DFT results

Within LAK on r2SCAN+rVV10 geometries, WS2 (2H polytype, P63/mmc) containing 7.7×10²⁰ Cl atoms per cm³ on 2.08% of its S lattice sites (layered bulk crystal, periodic neutral dopants, pristine r2SCAN+rVV10 cell, no SOC) (remark: not checked against measurements; its carriers are neither clearly free nor bound) is found to have a shift of the valence band edge on doping (aligned at the host's cores) of -0.032 eV, a spectral weight kept by the valence band edge of 99 %, a share of the valence band edge on Cl of 0.2 %, a spin splitting of the valence band edge (minority minus majority) of 0.031 eV, a shift of the conduction band edge on doping (aligned at the host's cores) of -0.074 eV and a spectral weight kept by the conduction band edge of 88 %. Within ωB97X-D3(BJ), gaseous SeO (name: selenium monoxide) is found to have a Se-O distance of 1.630 Å. the reactant-complex minimum on the gas-phase potential energy surface for MoOF4 + SiCl(OSiH3)3 → MoOClF3 + SiF(OSiH3)3 (singlet; second reactant: a molecular model of a chloride; surface modeled: silica) was studied in ωB97X-D3(BJ), where its Si-F distance (bond that the reaction forms) equals 3.09 Å and its Si-F Mayer bond order (bond that the reaction forms) equals 0.00. The initial uptake of tricarbonyl(1,3-cyclohexadiene)ruthenium after the inhibitor acetylacetone (enol) (100 Pa; a layer with a one-molecule gap in each cell wherever it stays) on bare TiN(100) surface versus an amorphous SiO2 surface with 4.1 OH per nm² (precursor pressure at the surface 10 Pa) was studied in transition-state theory on rev-vdW-DF2//r2SCAN+rVV10 (no better than guessing on published processes) (remark: this method missed its lab check on sticking probabilities; first steps on ideal surfaces, not a film's selectivity; one patch of a glass that a learned potential made; the limits are for a further step that takes 1 s or no time; the slab has a lower form; this approach missed its lab check on selectivity; uptake on SiO2 may be too low; uptake on TiN(100) may be too low), where its lower limit of log10 of the uptake rate on TiN(100) over that on SiO2 (150 °C) equals -22.8, its lower limit of log10 of the uptake rate on TiN(100) over that on SiO2 (250 °C) equals -18.5, its lower limit of log10 of the uptake rate on TiN(100) over that on SiO2 (350 °C) equals -15.6, its upper limit of log10 of the uptake rate on TiN(100) over that on SiO2 (150 °C) equals -13.5, its upper limit of log10 of the uptake rate on TiN(100) over that on SiO2 (250 °C) equals -9.1 and its upper limit of log10 of the uptake rate on TiN(100) over that on SiO2 (350 °C) equals -7.9. gaseous Ga(CF3) (name: (trifluoromethyl)gallium) was studied in binary-encounter-Bethe (BEB) theory on Hartree-Fock orbitals with an ωB97M-V threshold (remark: not checked against measurements), where its peak total electron-impact ionization cross section equals 7.34 Å² and its electron energy at the peak of the ionization cross section equals 104 eV. Within rev-vdW-DF2, NO adsorbed on C54-TiSi2(111) with Si termination (remark: this method missed its lab check on binding energies) is found to have a harmonic free energy of adsorption at 10 Pa (200 °C) of -1.39 eV, a harmonic free energy of adsorption at 10 Pa (300 °C) of -1.13 eV and a harmonic free energy of adsorption at 10 Pa (400 °C) of -0.87 eV. Within one-shot HSE06 on r2SCAN+rVV10 orbitals and geometries, a free-standing (010) slab of monoclinic (P21/c) HfO2 with 6 cation layers (2 NH3 adsorbed on each surface per 26 Å² cell) (remark: not checked against measurements; sensitive to the arrangement of H; the k-mesh can miss a band edge) is found to have an electron affinity (from the bulk band edge, mean of both faces) of -0.30 eV. MoO2Br adsorbed on Si-terminated tetragonal MoSi2(112) was studied in detailed balance with unit sticking on rev-vdW-DF2 (remark: this method missed its lab check on binding energies; the surface itself rearranges), where its log10 of the desorption rate constant in s⁻¹ (200 °C) equals -32.4, its log10 of the desorption rate constant in s⁻¹ (300 °C) equals -23.5 and its log10 of the desorption rate constant in s⁻¹ (400 °C) equals -17.2. Within HSE06 on r2SCAN geometries, a Ga atom (bonded to 4 O; 3.72 Å from the defect) at an O vacancy (charge +2; the missing O was bonded to 2 Ga and 2 Zn; nearest metals Ga at 2.1 Å, Zn at 2.2 Å, Zn at 2.3 Å, Ga at 2.3 Å and In at 3.4 Å) in InGaZnO4 quenched into the amorphous state at 3 K ps⁻¹ (remark: such values missed their lab check; a learned potential made the glass) is found to have a quadrupole coupling C_Q of ⁷¹Ga of 18.1 MHz. An O atom (bonded to 1 In and 3 Zn; 3.10 Å from the defect) at an O vacancy (charge 0; the missing O was bonded to 1 In and 3 Zn; nearest metals In at 1.7 Å, Zn at 1.8 Å, Zn at 1.9 Å, Zn at 2.3 Å and Zn at 3.4 Å) in amorphous In-Zn-O with In:Zn = 1:3 was studied in LAK on r2SCAN geometries (remark: such values missed their lab check; a learned potential made the glass), where its quadrupole coupling C_Q of ¹⁷O equals 3.77 MHz. Within r2SCAN ΔSCF, an O atom (neighbours Ga at 1.88 Å (which has 5 O), Ga at 1.92 Å (5 O), Ga at 1.96 Å (5 O)) in amorphous Ga2O3 (defect-free, quenched sample 4) (remark: not checked against measurements; a learned potential made the glass) is found to have a core-level O 1s binding-energy shift (relative to its element's mean in the defect-free film) of -0.43 eV. Within HSE06, Si on the Hf site (Si_{Hf}) in HZO (HfZrO4) (Pc, no. 7) (polar orthorhombic phase, Hf and Zr in alternate (001) planes, charge -1, spin 1/2, about C1 symmetry, nucleus: O with 1 Si at 1.69 Å and 2 Zr at 2.09 to 2.27 Å, 1.69 Å from the atom with the most spin) is found to have a principal ¹⁷O hyperfine value (smallest in size) of -29.6 MHz, a principal ¹⁷O hyperfine value (middle in size) of -30.0 MHz, a principal ¹⁷O hyperfine value (largest in size) of -49.3 MHz and a core-polarization part of the isotropic ¹⁷O hyperfine coupling of 4.41 MHz. Ta at the Σ9 (114)[1-10] symmetric tilt boundary in body-centred cubic Mo (sitting substitutionally on Mo positions, solute excess counted as 4.75 solute atoms per nm²) was studied in PBEsol + Landauer transport (remark: the same calculation in r2SCAN missed its lab check on pure metals' clean boundaries; may not be converged), where its specific resistance added to the clean boundary's equals -0.045 fΩ m², its specific resistance equals 0.794 fΩ m², its mean electron reflection probability equals 50.2 % and its Landauer conductance per area equals 0.6318 ×10¹⁵ S/m². V_Ga in the near-interface region of an amorphous HfO2/amorphous InGa3Zn2O8 heterostructure (3.0 Å from interface 1 on the amorphous InGa3Zn2O8 side) was studied in HISS (remark: one site in one model; the glass itself may hold the carrier; the defect moves or rebonds away from this site; includes a wider rearrangement of the stack; the same calculation in HSE06 missed its lab check), where its transition level above valence band of amorphous InGa3Zn2O8 (+3/+2) equals 0.28 eV. The reaction O-SiMe3* + TiCl4 → O-TiCl3* + SiMe3Cl (inhibitor's displacement; following O-H* + SiMe3(NMe2) → O-SiMe3* + HNMe2; the grafted Si is bonded to one O of the surface) on hydroxylated α-Al2O3(0001), with 15.3 bridging OH per nm² (1.37 nm² cell) was studied in RPBE//r2SCAN+rVV10 (remark: not checked against measurements), where its adsorption energy before reaction (negative if bound) equals 0.29 eV and its reaction energy (from the separated reactants to the separated products, at the best site found) equals -1.09 eV. Within r2SCAN+rVV10, polar orthorhombic (Pca21) Hf0.5Zr0.5O2 ((111) film at 0% biaxial strain, one quasi-random Hf16Zr16O64 cell) is found to have a volume per cation site of 33.50 Å³, a mean polar displacement of the anions from their fluorite sites of 0.287 Å and a mean in-plane stress (positive if tensile) of 0.0 GPa. fcc Al(111) surface covered by a thin SiC layer quenched from the melt (overlayer of 43 atoms/nm², configurational average (n = 2), 111 Å² surface supercell) was studied in r²SCAN (remark: not checked against measurements; a learned potential made the layer), where its fraction of reflected electrons that keep their in-plane wavevector equals 0.15 and its fraction of electrons reflected into another band equals 0.12. Within rev-vdW-DF2//r2SCAN+rVV10, Cl* on a-SiO2, OH density 4.1 nm⁻² (coverage of 0.69 × 10¹⁴ cm⁻²) (remark: the same calculation in r2SCAN+rVV10 missed its lab check; one small patch, and a learned potential made the glass; the surface is metastable, as it has a lower form) is found to have an adsorption energy (negative if bound) of -0.59 eV and an adsorption energy (against half a free Cl2 molecule) of 0.82 eV. Within LC-ωPBE-D3(BJ)/SMD//B3LYP-D4, the Si-N cleavage reaction in silicon nitride wet etching by aqueous OH⁻ (model cluster Si(NH2)2F-NHSiH3) (2 additional explicit H₂O, etchant at 1 mol L⁻¹, alternative pathway (associative) rather than the lowest found) (remark: this method missed its lab check; ωB97M-V's Si-N barriers are far below those from measured etch rates) is found to have a Gibbs energy barrier at 25 °C (largest rise from the reactants or any minimum reached first) of 57.3 kJ/mol. an isolated pair of neutral Li and Br atoms (lowest electronic state found, relative to the separate atoms) was studied in scalar-relativistic r2SCAN (remark: not checked against measurements), where its interaction energy (0.1 Å apart) equals 7370.2 eV, its interaction energy (0.125 Å apart) equals 5120.1 eV, its interaction energy (0.15 Å apart) equals 3709.6 eV, its interaction energy (0.2 Å apart) equals 2118.3 eV, its interaction energy (0.25 Å apart) equals 1324.8 eV and its interaction energy (0.3 Å apart) equals 893.6 eV. Within r2SCAN+rVV10, Mg on the Hf site (Mg_{Hf}) in 1T-hafnium disulfide (P-3m1, no. 164) (remark: this charge state isn't settled) is found to have a Bader charge of the Mg atom (defect charge 0) of 1.69 e and a Bader charge of the Mg atom (defect charge -2) of 1.70 e. In on the Si site (In_{Si}) in hafnium silicate (HfSiO4) (I41/amd, no. 141) was studied in r²SCAN (remark: this charge state isn't settled), where its distance from the In atom to its nearest neighbour, O (charge +3) equals 1.96 Å, its displacement of the In atom from the lattice site (charge +3) equals 1.65 Å, its distance from the In atom to its nearest neighbour, O (charge +2) equals 1.92 Å, its displacement of the In atom from the lattice site (charge +2) equals 1.38 Å, its distance from the In atom to its nearest neighbour, O (charge 0) equals 1.96 Å and its displacement of the In atom from the lattice site (charge 0) equals 0.29 Å. the ligand exchange [Pb(H2O)6]²⁺ + C6H4N3⁻ ⇄ [Pb(C6H4N3)(H2O)4]⁺ + 2 H2O in aqueous medium (ligand, in any protonation state: benzotriazole) was studied in PBE0-D3(BJ)/SMD//B3LYP-D4 with 12 explicit outer waters (remark: the same calculation in ωB97M-V/SMD missed its lab check; the method's mean absolute error on like measurements is 2.2 log units; a structure keeps a stray imaginary mode), where its log10 of the binding constant at 25 °C equals 3.6. An Au–F defect pair (Au_{Si}–F_{i}) in silicon-I (N↑ − N↓ equivalent to 2 μB at q = 0 and 1 μB at q = -1) was studied in DD-r2SCAN (remark: it has rearranged away from the named sites; the spin is unsure; one vibration describes it poorly; such values missed their lab check), where its Huang Rhys factor (charge 0, from the geometry of charge -1) equals 22, its effective phonon energy (charge 0, along the 0/-1 configuration coordinate) equals 10 meV, its Huang Rhys factor (charge -1, from the geometry of charge 0) equals 20, its effective phonon energy (charge -1, along the 0/-1 configuration coordinate) equals 9 meV, its emission width at 0 K (electron capture at charge 0) equals 0.05 eV and its emission width at 0 K (hole capture at charge -1) equals 0.06 eV. dissociative electron attachment to gas-phase FeBr2(CO) yielding FeBr(CO)⁻ + Br was studied in B2GP-PLYP-D3(BJ)//ωB97X-D3(BJ) (remark: not checked against measurements), where its thermochemical threshold energy at 0 K equals 1.66 eV. the reaction Ru(CH2CHCHCH2)(PhEt)(g) + 16 O2(g) → Ru(s) + 12 CO2(g) + 8 H2O(g) (PhEt: ethylbenzene) was studied in RPBE//rev-vdW-DF2 (remark: this method missed its lab check, putting depositions too far uphill), where its electronic reaction energy equals -65.94 eV, its reaction free energy with each gas at 1 bar (200 °C) equals -67.28 eV, its reaction free energy with each gas at 1 bar (300 °C) equals -67.64 eV and its reaction free energy with each gas at 1 bar (400 °C) equals -68.01 eV. gaseous Ti(vinyl)Cl3 (name: trichloro(vinyl)titanium) was studied in binary-encounter-Bethe (BEB) theory on Hartree-Fock orbitals with an ωB97M-V threshold (remark: not checked against measurements; Hartree-Fock's electronic state may differ from DFT's), where its peak total electron-impact ionization cross section equals 16.3 Å² and its electron energy at the peak of the ionization cross section equals 74 eV. the gas-phase ion-pair formation e⁻ + Ta(NtBu)Br3 → Ta(NtBu)Br2⁺ + Br⁻ + e⁻ was studied in PBE0-D3(BJ)//ωB97X-D3(BJ) (remark: not checked against measurements), where its thermochemical threshold energy at 0 K equals 8.49 eV. Within PBEsol, Mn substituting for Al at the Σ3 (112)[1-10] symmetric tilt grain boundary in CsCl-type RuAl (one solute atom per 0.87 nm²) (remark: not checked against measurements) is found to have a segregation energy from a substitutional site in bulk RuAl (negative if bound) (most stable site) of -0.24 eV. the SiH2(OH)-Si(SiH3)(GeH3)2/OH⁻ etch reaction (SiGe cluster model, Si-Si bond breaking, aqueous) (direct reaction in 1 M etchant without forming an adduct, 3 extra explicit solvent waters) was studied in ωB97M-V/SMD//B3LYP-D4 (remark: this method missed its lab check; the change with temperature is unreliable), where its Gibbs energy barrier at 80 °C (largest rise from the reactants or any minimum reached first) equals 72.3 kJ/mol and its log10 of the Eyring rate per bond in s⁻¹ (80 °C, 1 mol/L of etchant) equals 2.2. Within r²SCAN, In2O3 (Ia-3) with Sc on 6.25% of the In sites (1.9×10²¹ cm⁻³) (periodic array of neutral dopants, site beside 6 O, at the undoped r2SCAN lattice, site symmetry 2) (remark: not checked against measurements; another form is close in energy, and other methods may prefer it) is found to have a mean nearest-neighbor distance of Sc of 2.149 Å, a shortest nearest-neighbor distance of Sc of 2.096 Å, a longest nearest-neighbor distance of Sc of 2.205 Å, a displacement of Sc from the lattice site of 0.00 Å, a mean nearest-neighbor distance of the replaced atom in the undoped host of 2.189 Å and a mean linear lattice strain if the cell were freed of -0.161 %. Within PBEsol ΔSCF on r2SCAN geometries, an added F atom (bonded to 2 Hf at 2.02 to 2.10 Å with an angle of 108°; 2.6 Å into the monoclinic HfO2(010) from the electrode's outer plane) at interstitial F (2.6 Å into the monoclinic HfO2(010) from the electrode's outer plane) in a stack of (010)-oriented monoclinic HfO2 between two (001)-oriented TiN electrodes with O added at an areal density of 3.7 nm⁻² (remark: atoms' shifts narrowly missed their lab check; one small model of the interface; includes a wider rearrangement of the stack; the oxide's binding energies are probably too high) is found to have a core-level F 1s binding energy (from the Fermi level, calibrated to one measured line) of 684.97 eV.